Computed values

Sc4Ge2O (I4/mmm) / r²SCAN / magnetisation μ_0M: 0.15 T / spin polarization of the density of states at the Fermi level: 38 %
Ag2MgSnTe4 (I-42m, #121) / r²SCAN+rVV10 / root-mean-square displacement of Ag along one axis at 0 K: 0.056 angstrom / root-mean-square displacement of Mg along one axis at 0 K: 0.066 angstrom / root-mean-square displacement of Sn along one axis at 0 K: 0.042 angstrom / root-mean-square displacement of Te along one axis at 0 K: 0.045 angstrom
Ca4GdO(BO3)3 (Cm) / r²SCAN / nearest-neighbour B–O distance: 1.37 angstrom / nearest-neighbour Gd–O distance: 2.24 angstrom / nearest-neighbour Ca–O distance: 2.32 angstrom
Tl3TaS4 (I-43m, #217), negative charge carriers (e⁻) / HSE06 + SOC / (PF/τ)_max (300 K, abs(S) ≥ 100 μV/K): 4.1 ×10¹⁰ W/(m K² s) / (PF/τ)_max (600 K, abs(S) ≥ 100 μV/K): 17 ×10¹⁰ W/(m K² s)
Ba2ZnP2 (Ibam, #72), evaluated at temperature T = 300 K / r²SCAN+rVV10 / phonon frequency below which 50% of the heat is carried: 36 cm⁻¹ / phonon frequency below which 90% of the heat is carried: 89 cm⁻¹
Ba3Ga2Al3 (P63/mmc, #194) / r²SCAN / rms thermal displacement of Ba atoms parallel to c at 298 K: 0.199 angstrom / Ba RMS displacement ⊥ c at 298 K: 0.125 angstrom / rms thermal displacement of Ga atoms parallel to c at 298 K: 0.106 angstrom / Ga RMS displacement ⊥ c at 298 K: 0.111 angstrom / rms thermal displacement of Al atoms parallel to c at 298 K: 0.107 angstrom / Al RMS displacement ⊥ c at 298 K: 0.106 angstrom
SrMg3Si2 (C2/m) / r²SCAN / vibrational free energy F_vib at T = 50 K: 36 meV atom⁻¹ / vibrational free energy F_vib at T = 100 K: 34 meV atom⁻¹ / vibrational free energy F_vib at T = 200 K: 18 meV atom⁻¹ / vibrational free energy F_vib at T = 298 K: -8 meV atom⁻¹ / vibrational free energy F_vib at T = 600 K: -129 meV atom⁻¹ / vibrational free energy F_vib at T = 1000 K: -349 meV atom⁻¹
berndtite (SnS2) (P-3m1, #164), evaluated at temperature T = 300 K / r²SCAN+rVV10 / median velocity of phonons carrying heat along the worst-conducting direction: 1.5 km s⁻¹ / median τ_ph (heat carriers, lowest-κ direction): 80 ps